Computed values

formula  symmetry  case  functional  remark  result
amorphous InGaZnO4 of low density (5.53 g/cm³)  -  In atom (bonded to 6 O at 2.08 to 2.47 Å), defect-free, quenched sample 1  r2SCAN with semicore states  such values missed their lab check, which had only other elements; a learned potential made the glass  ¹¹⁵In nuclear quadrupole coupling constant (C_Q) 205 MHz
gaseous TaCl(OMe)  -  name: chloro(methoxo)tantalum  ωB97M-V//ωB97X-D3(BJ)  a ground state's spin is unsure; spin-contaminated  relative electronic energy of the quartet state (doublet = 0) 0.16 eV
non-crystalline SiO2 with 4.1 surface OH groups per square nanometer  -  reaction O-H* + MoO2Cl2 → O-MoO2Cl* + HCl at a full inhibitor layer of hexamethyldisilazane (bound by SiMe3(NHSiMe3) + H* → SiC3H9* + SiC3H11N; 2.8 per nm²), 1.45 nm² cell  ωB97M-V//r2SCAN+rVV10  not checked against measurements; one patch of a glass that a learned potential made; the slab has a lower form  transition-state energy referenced to the reactants at infinite separation 0.68 eV; activation barrier relative to the adsorbed state 1.15 eV; ΔE_rxn (separated reactants → adsorbed products) -0.05 eV; overall reaction energy, separated reactants to separated products 0.13 eV
gaseous tris(dimethylamido)(isopropyl)tin (Sn(iPr)(NMe2)3)  -  N atom (bonded to 2 C and Sn; one of 3 alike), isolated molecule  HSE06 ΔSCF on r2SCAN+rVV10 geometries  -  nitrogen 1s ionisation energy referred to the vacuum level and calibrated against one measured line 403.20 eV; XPS chemical shift of N 1s vs. N bonded to 3 H in NH3(g) -2.32 eV
Si–O bond cleavage in SiH(OH)2–OSiH3 (hydrogen silsesquioxane cluster model) by HF with H3O⁺ in aqueous solution  -  3 further explicit waters, etchant at 1 mol/L, its parts already together, associative path  ωB97M-V/SMD//B3LYP-D4  this method missed its lab check; the change with temperature is unreliable  largest free energy barrier at 80 °C measured from the reactants or any preceding minimum 69.5 kJ mol⁻¹; common logarithm of the transition-state theory (TST) rate per bond per second with 1 molar pre-associated etchant at 80 °C 2.6
non-crystalline Ta2O5 with 4.7 surface OH groups per square nanometer  -  reaction O-H* + Hf(OiPr)4 → O-Hf(OiPr)3* + iPrOH (Hf(OiPr)4 = tetraisopropoxohafnium), 1.27 nm² cell, gas at 10 Pa  transition-state theory on r2SCAN+rVV10  this method missed its lab check on sticking probabilities; an upper limit; no saddle was found; one patch of a glass that a learned potential made; the adsorbed molecule has a nearly broken bond; the path is probably at a poor site; the slab has a lower form  log10 of the net rate per site in s⁻¹ at 150 °C, ignoring competing reactions 4.1; log10 of the net rate per site in s⁻¹ at 250 °C, ignoring competing reactions 4.1; log10 of the net rate per site in s⁻¹ at 350 °C, ignoring competing reactions 4.0; log10 of the net rate per site in s⁻¹ at 450 °C, ignoring competing reactions 4.0
interstitial F at the coincidence interface of Pnma NiSi(010) with two sheets of graphene  -  one solute atom per 1.13 nm², matched at 4:21 surface cells, rotated by 12.6°, graphene strained by 2.4% and 1%  rev-vdW-DF2  the same calculation in r2SCAN missed its lab check; an idealized interface, with no sites tried inside the graphene  strengthening/embrittling energy per solute atom in the Rice-Wang model (solute on the cleaved graphene face, embrittling when negative) 3.35 eV
an isolated pair of neutral Sc and La atoms  -  lowest electronic state found, relative to the separate atoms  scalar-relativistic LDA  not checked against measurements  two-body interaction energy at 2.2 Å separation -2.559 eV; two-body interaction energy at 2.4 Å separation -2.775 eV
CH3C(CH3)CH3 adsorbed on Ru(10-11)  -  -  rev-vdW-DF2  this method missed its lab check  formation energy w.r.t. CH4(g) + H2(g) 1.91 eV
monoclinic HfO2  P21/c  interstitial B  G0W0@r2SCAN + r2SCAN relaxation energies  a lower state may be missing; the host's gap may be too narrow; not converged with the cell's size; not checked against measurements  (+/−) level relative to the valence band maximum 5.05 eV
bare tetragonal SrTiO3(001), TiO2-ended  -  etch step *Ti + *OH + HCl(g) → *Ti-Cl + H2O(g) (HCl turning OH into H2O, with its Cl going to Ti; once the site has reacted with 1 HCl), 1.21 nm² cell  transition-state theory on ωB97M-V//r2SCAN+rVV10  not checked against measurements; a barrierless path may exist; the barrier may be largely the molecule's release from another site; the products lie above the transition state  common logarithm of the reaction frequency per free site in s⁻¹ at 600 °C, gas supplied at 1 Torr 4.8; log10 of the rate constant (s⁻¹) from the adsorbed state at 25 °C 6.2; log10 of the rate constant (s⁻¹) from the adsorbed state at 250 °C 9.2; log10 of the rate constant (s⁻¹) from the adsorbed state at 600 °C 10.7
bond scission in a free CH2FCN molecule to form CH2F and CN  -  parent molecule: fluoroacetonitrile  ωB97M-V//ωB97X-D3(BJ)  not checked against measurements  bond strength (BDE, 0 K) 5.21 eV
Si(100)-(2×1), with one H on each dimer atom  -  reaction Hacac → C5H8O2* (in which the surface's Si-Si bond parts; Hacac = acetylacetone (enol)), 1.18 nm² cell  optB88-vdW//r2SCAN+rVV10  not checked against measurements  ΔE_rxn (separated reactants → adsorbed products) -0.79 eV
Ag_3 cluster on the clean TiC(100) surface  -  lowest form found, unreacted with the surface  r2SCAN+rVV10  this method missed its lab check  −E_form per atom of the adsorbed cluster, relative to isolated adatoms (positive = stable) 0.49 eV; detachment energy of one atom to an isolated adatom 0.96 eV; formation energy per metal atom (reference: bulk metal) 0.86 eV; average binding energy per atom of the supported cluster, free-atom reference (positive = bound) 2.31 eV
WSi2  I4/mmm  isolated [110] wire in vacuum, 0.95 nm in diameter,, 24 atoms per repeat, as W8Si16, 300 K, current along the wire  RPBE on rescaled r2SCAN geometries  not checked against measurements; partly reconstructed from the ideal cut  ballistic conductance Gb 2.49 G₀; ballistic conductance normalised to cross-sectional area 0.267 ×10¹⁵ S/m²; Sharvin conductance per unit area relative to the bulk value 2.01; conductivity relative to bulk at the same constant relaxation time 1.08
amorphous Al2O3 with 7.2 OH per nm²  -  reaction [CH3S]* + MoCl5 → Cl* + [CH3S]MoCl4 at a full inhibitor layer of methanethiol (bound by MeSH + OH* → CH3S* + H2O; 4.5 per nm²), less one molecule per cell,, 1.11 nm² cell, gas at 10 Pa  transition-state theory on optB88-vdW//r2SCAN+rVV10  not checked against measurements; an unconfirmed saddle; one patch of a glass that a learned potential made; the slab has a lower form; with estimated vibrations  log10 of the net rate per site in s⁻¹ at 250 °C, ignoring competing reactions 4.1; log10 of the net rate per site in s⁻¹ at 400 °C, ignoring competing reactions 4.1; log10 of the net rate per site in s⁻¹ at 550 °C, ignoring competing reactions 4.0